Y6Si3TeS2 in C2/m, #12
functional: DFT (r2SCAN)
formation energy: -1.48 eV/atom

CaLaPdAu in Amm2, #38
functional: PBEsol+SOC
density of states within about 0.2 eV of the Fermi level: 0.650 states/eV per atom
mean Fermi velocity: 4.173 10⁵ m/s

Heusler MnRh2Sn in Fm-3m
functional: DFT (r2SCAN)
net magnetic moment: 1.26 μB/atom
experiment: saturation moment per atom 0.775 μB (Heusler, 5 K)

Cu2O in Fd-3m, #227
functional: hybrid DFT (HSE06)
remark: doubtful: it includes the strain energy of another functional's geometry
formation energy: -0.42 eV/atom
experiment: Cu2O (cubic, Pn-3m): formation enthalpy -0.5759 eV/atom (298 K)

Ti2MoSn in P4/mmm
functional: DFT-PBEsol
formation energy: -0.37 eV/atom

AuCuGa2Se4 in I-42m, #121
functional: DFT (r2SCAN)
formation energy: -0.46 eV/atom

Sc2Se3 in Pnma, #62, +4.5% biaxial (001) strain at constant perpendicular cell length
functional: SevenNet-0 (machine-learned potential)
remark: without LO-TO splitting
highest zone-center phonon frequency: 233 cm-1

ScCu2GaO4 in P-3m1, #164
functional: DFT-PBEsol
remark: without LO-TO splitting
highest zone-center phonon frequency: 744 cm-1

scheelite SrWO4 in I41/a, +1.5% uniaxial strain along [110]
functional: DFT-PBEsol
lowest optical phonon at the zone centre (negative if imaginary): 70.36 cm⁻¹
mean electronic relative permittivity: 3.614
long-wavelength refractive index (mean over directions): 1.901
experiment: unstrained SrWO4 (I41/a): refractive index 1.8618 (at 589 nm, in the basal plane)

Ba4SeSH4 in Cmmm, #65
functional: PET-OMat-S+D3(BJ) (machine-learned potential)
volume: 23.2 Å³/atom

half-Heusler HfCoBi
functional: hybrid DFT (HSE06)
calculated smallest direct gap: 1.945 eV

Rb2LiAgThO4 in Cm, #8
functional: DFT (r2SCAN)
remark: doubtful
hole mass (harmonic mean over directions): 3.157 m_e

BaSr3Cl8 in Pm-3m, #221
functional: hybrid DFT (HSE06)
remark: doubtful: it includes the strain energy of another functional's geometry
energy of mixing from SrCl2 and BaCl2 in the Fm-3m structure: 6.290 meV/atom

Li2MgZn in Fm-3m, #225
functional: vdW-DF-cx
formation energy: -0.08 eV/atom

AgZr2Al in P4/mmm, #123
functional: HSE12s
density of states within about 0.2 eV of the Fermi level: 0.663 states/eV per atom
mean Fermi velocity: 4.276 10⁵ m/s

CsKAuSb in P2_1/m, #11, at p = 2 GPa
functional: hybrid DFT (HSE06)
calculated smallest direct gap: 1.367 eV

Ca4I5Cl3 in Cm
functional: rVV10
hole mass (harmonic mean over directions): 0.889 m_e
shear modulus (Hill average): 7.05 GPa
Young's modulus (Hill average): 18.40 GPa
highest zone-centre vibration of the computed cell: 245.2 cm⁻¹
energy of mixing from CaI2 and CaCl2 in the R-3m structure: 17.08 meV/atom
Poisson's ratio (Hill average): 0.305

1T-HfSe2 in P-3m1, #164, -3.6% biaxial strain parallel to (0001)
functional: PET-OMat-S+D3(BJ) (machine-learned potential)
volume: 23.0 Å³/atom

InS in R-3m, #166
functional: hybrid DFT (HSE06)
calculated smallest direct gap: 1.643 eV
experiment: InS (β, orthorhombic): smallest direct gap 2.58 eV

CaBi2S4 in R-3m
functional: hybrid DFT (HSE06)
calculated smallest direct gap: 1.861 eV

BaCdO2 in Pnma, #62
functional: r²SCAN+D4
remark: without LO-TO splitting
highest zone-center phonon frequency: 490 cm-1

Al5Bi2AsSe3 in Pmm2
functional: DFT-PBEsol
hole mass (harmonic mean over directions): 0.237 m_e
shear modulus (Hill average): 17.84 GPa
Young's modulus (Hill average): 45.24 GPa
highest zone-centre vibration of the computed cell: 408.8 cm⁻¹
energy of mixing from Al5As3Se3 and Al5Bi3Se3 in the Pmm2 structure: 17.86 meV/atom
Poisson's ratio (Hill average): 0.268

Au2AgZn in P4/mmm, #123, at p = 12 GPa
functional: HISS
volume: 15.4 Å³/atom

GaAlB2N4 in R3m, #160, +1% biaxial (0001) strain at constant perpendicular cell length
functional: LAK
calculated smallest direct gap: 4.291 eV